Task: estimate the HSE06 result for AsSb3Se3 (R3m) (+1.2% axial strain in the [1-100] direction).
Answer: calculated smallest direct gap 1.744 eV

Q: What does HSE06 give for a two-dimensional (2D) nanosheet of Bi2GeTe4?
A: The calculated smallest direct gap is 1.523 eV.